non-crystalline Ge–Si–S (7 at.% Ge, 20 at.% Si and 73 at.% S) was studied in a learned potential, where its density equals 1.775 g/cm³, its number density equals 31.34 atoms/nm³ and its mean coordination equals 2.555.